Simulation summary

An In atom (bonded to 5 O; 3.33 Å from the defect) at interstitial H (charge -1; as a hydroxyl; nearest metals In at 2.6 Å, In at 2.7 Å, In at 2.9 Å, Ga at 3.1 Å and In at 3.3 Å) in amorphous InGaZnO4 with a low mass density of 5.53 g cm⁻³ was studied in DFT-r2SCAN (remark: such values missed their lab check, which had only other elements; a learned potential made the glass; metals trap two of the electrons, and in HSE06 such forms are almost never as stable as charge +1), where its nuclear quadrupole interaction constant C_Q(¹¹⁵In) equals -192 MHz and its asymmetry η_Q of the quadrupole coupling tensor equals 0.74.

The band of the antisymmetric deformation of CH3 bonded to O (4 modes per cell) at the reacting site after the step O-H* + SiPh(OMe)3 → O-SiPh(OMe)2* + MeOH on amorphous SiO2 surface carrying 4.1 × 10¹⁴ OH/cm² (cell covering 1.5 square nanometres) was studied in r²SCAN+rVV10 (remark: such values missed their lab check in r2SCAN+rVV10; one small patch, and a learned potential made the glass; the product may have lower forms), where its lower end of the band's harmonic frequency range equals 1487 cm^-1 and its highest harmonic normal-mode frequency within the band equals 1498 cm^-1.